First-principles data

Within HSE06-D3(BJ) on r2SCAN+rVV10 geometries, a parallel bilayer of ZrS2 on H-MoTe2 in AbA BcA stacking (sites lettered from the bottom, anions in capitals, strained to a common lattice) (remark: not checked against measurements) is found to have an electrostatic potential step (vacuum above minus below) of -96.1 mV.

a bilayer of H-MoSTe (Te-Mo-S from the bottom) on WSe2 in AbA AcA stacking (sites lettered from the bottom, anions in capitals, strained to a common lattice) was studied in optB86b-vdW (remark: not checked against measurements), where its electrostatic potential step (vacuum above minus below) equals -1406.0 mV.

a bilayer of α-In2Se3 (fourfold side down) in AbBcA BaAcB stacking (stacking sequence read from the bottom up, capital letters denote anions) was studied in optB86b-vdW (remark: not checked against measurements; rough, as the gap is nearly or fully closed; a layer's own planes slip at some shifts, so it may keep its form only by symmetry), where its electrostatic potential step (vacuum above minus below) equals -1914.3 mV, its interlayer shear mode of rigid layers equals 12.5 cm-1 and its interlayer breathing mode of rigid layers equals 21.9 cm-1.

Within rev-vdW-DF2 in Quantum ESPRESSO on VASP's geometries, an antiparallel bilayer of BN in Ab Ba stacking (stacking sequence read from the bottom up, capital letters denote anions) (remark: not checked against measurements) is found to have an electrostatic potential step (vacuum above minus below) of 0.0 mV.